1. tetragonal lanthanum nickel borocarbide [No. 139]: TPSS electronic DOS in a window of about ±0.2 eV centered on the Fermi energy 0.379 states/eV per atom
2. tetragonal Ru₃Nb₂Ti [No. 123]: DFT (PBEsol) electronic DOS in a window of about ±0.2 eV centered on the Fermi energy 0.939 states/eV per atom, Voigt–Reuss–Hill shear modulus 76.65 GPa, modulus of elasticity (Hill average) 208.5 GPa, c11 358.8 GPa, c12 172.6 GPa, c13 211.9 GPa
3. CrB-type calcium monosilicide: DFT-LDA electronic DOS in a window of about ±0.2 eV centered on the Fermi energy 0.458 states/eV per atom
4. anti-CdI2-type dititanium oxide: r2SCAN meta-GGA electronic DOS in a window of about ±0.2 eV centered on the Fermi energy 0.327 states/eV per atom, mean carrier speed at the Fermi energy 4.141 10⁵ m/s, unscreened plasma energy averaged over polarisation directions 3.798 eV, intraband plasma energy for polarisation parallel to the basal plane 3.193 eV, c-axis Drude plasma frequency 4.783 eV, ρ × λ (directional average) 16.24 10⁻¹⁶ Ω m²
5. face-centered cubic silver, +0.75% biaxial strain parallel to (001): SCC-DFTB (tight binding) electronic DOS in a window of about ±0.2 eV centered on the Fermi energy 0.338 states/eV per atom, mean carrier speed at the Fermi energy 11.66 10⁵ m/s, strain-induced change in total energy 0.231 meV/atom, average in-plane normal stress (+ tensile, − compressive) 0.288 GPa
6. CdIn2 [Fm-3m]: DFT (PBE) electronic DOS in a window of about ±0.2 eV centered on the Fermi energy 0.382 states/eV per atom, mean carrier speed at the Fermi energy 13.14 10⁵ m/s
7. hexagonal WAlC₂ [No. 187]: DFT (PBE) electronic DOS in a window of about ±0.2 eV centered on the Fermi energy 0.242 states/eV per atom, mean carrier speed at the Fermi energy 7.779 10⁵ m/s
8. cubic niobium carbide [No. 225], keeping the VC lattice: DFT (PBEsol) electronic DOS in a window of about ±0.2 eV centered on the Fermi energy 0.283 states/eV per atom, mean carrier speed at the Fermi energy 9.603 10⁵ m/s
9. cubic Al₃Li [No. 221], keeping the RhAl₃ lattice: DFT (PBE) electronic DOS in a window of about ±0.2 eV centered on the Fermi energy 0.297 states/eV per atom, mean carrier speed at the Fermi energy 11.94 10⁵ m/s
10. Cr3Si-type Nb₃Sb: LAK (remark: doubtful) electronic DOS in a window of about ±0.2 eV centered on the Fermi energy 0.408 states/eV per atom
11. tetragonal Ti₂TaHfN₄ [No. 119]: DFT (PBEsol) electronic DOS in a window of about ±0.2 eV centered on the Fermi energy 0.410 states/eV per atom, Voigt–Reuss–Hill shear modulus 182.4 GPa, modulus of elasticity (Hill average) 456.6 GPa, c11 689.5 GPa, c12 114.5 GPa, c13 122.1 GPa
12. tetragonal GaInSb₂ [No. 123]: r2SCAN+rVV10 electronic DOS in a window of about ±0.2 eV centered on the Fermi energy 0.576 states/eV per atom
13. orthorhombic W₃Ta [No. 65]: LAK electronic DOS in a window of about ±0.2 eV centered on the Fermi energy 0.375 states/eV per atom, mean carrier speed at the Fermi energy 6.935 10⁵ m/s
14. cubic AgMo₃ [No. 221]: DFT (PBE) electronic DOS in a window of about ±0.2 eV centered on the Fermi energy 0.625 states/eV per atom, mean carrier speed at the Fermi energy 6.162 10⁵ m/s
15. antiperovskite AlLa₃N [No. 221]: LDA+SOC electronic DOS in a window of about ±0.2 eV centered on the Fermi energy 0.538 states/eV per atom
16. cubic AlIn [No. 227]: DFT (PBE) electronic DOS in a window of about ±0.2 eV centered on the Fermi energy 0.477 states/eV per atom